r2SCAN+rVV10 run on Na(110)/ZrO2(101) (tetragonal zirconia type) (remark: this method failed a lab check: a work of adhesion's change between two substrates) finished: ideal work of separation (W_sep) = 0.530 J m-2, W_adh (upper limit 2 × metal surface energy) = 0.526 J m-2, equilibrium wetting angle θeq = 0 °
r2SCAN+rVV10 run on Mg(10-10) [P6_3/mmc]/Lu(10-11) [P6_3/mmc] junction, lattice match 2 finished: separation work = 1.98 J m-2, shortest distance across the interface = 3.08 Å, contact potential difference Φ(film) − Φ(substrate) = 0.243 eV
r2SCAN+rVV10 run on Cu(111) on TiN(001) (rock salt structure) finished: ideal work of separation (W_sep) = 1.94 J m-2, W_adh (upper limit 2 × metal surface energy) = 1.94 J m-2, equilibrium wetting angle θeq = 87.3 °, interfacial separation = 2.32 Å
r2SCAN+rVV10 run on C2/m Al2O3(100) on Fm-3m NaBr(100) finished: separation work = 0.259 J m-2, shortest distance across the interface = 3.08 Å, interface dipole = 0.209 eV
r2SCAN+rVV10 run on NaErS2(10-14) [R-3m]/SrZnO2(001) [Pnma] junction, lattice match 3 finished: separation work = 1.18 J m-2, shortest distance across the interface = 2.13 Å, interface dipole = 0.175 eV
r2SCAN+rVV10 run on Fm-3m Ac(100) on P-42m AgIn5Se8(001) (remark: this method failed a lab check: work of separation) finished: separation work = 3.01 J m-2
r2SCAN+rVV10 run on RuAl(110) [Pm-3m]/AgAlO2(10-10) [P6_3/mmc] junction (remark: this method failed a lab check: work of separation) finished: separation work = 1.89 J m-2
r2SCAN+rVV10 run on Cu(110) [Fm-3m]/AlNbO4(001) [C2/m] junction (remark: this method failed a lab check: work of separation) finished: separation work = 0.804 J m-2
r2SCAN+rVV10 run on BeO(10-10) [P6_3mc]/Ta2O5(110) [C2/c] junction finished: separation work = 0.917 J m-2, shortest distance across the interface = 1.63 Å, interface dipole = 0.127 eV
r2SCAN+rVV10 run on W(110)/rock salt-type TiN(001) finished: ideal work of separation (W_sep) = 3.24 J m-2, W_adh (upper limit 2 × metal surface energy) = 3.24 J m-2, equilibrium wetting angle θeq = 99.9 °, interfacial separation = 2.12 Å
r2SCAN+rVV10 run on CoSi2(111) [Fm-3m]/LaMg(111) [Pm-3m] junction finished: separation work = 3.08 J m-2, shortest distance across the interface = 2.59 Å, contact potential difference Φ(film) − Φ(substrate) = 2.74 eV
r2SCAN+rVV10 run on NiSb2(010) [Pnnm]/Pd(100) [Fm-3m] junction finished: separation work = 2.96 J m-2, shortest distance across the interface = 2.49 Å, contact potential difference Φ(film) − Φ(substrate) = -0.534 eV